compound	case	functional	remark	C_Q(⁷¹Ga) [MHz]
a-InGaO (In:Ga = 1:5)	Ga atom (bonded to 5 O; 2.53 Å from the defect) at an O vacancy (charge +2; the missing O was bonded to 1 In and 2 Ga; nearest metals Ga at 2.5 Å, In at 2.7 Å, In at 3.4 Å, Ga at 3.6 Å and Ga at 3.7 Å)	LAK on r2SCAN geometries	such values missed their lab check; a learned potential made the glass; includes a lasting rearrangement of the glass	34.6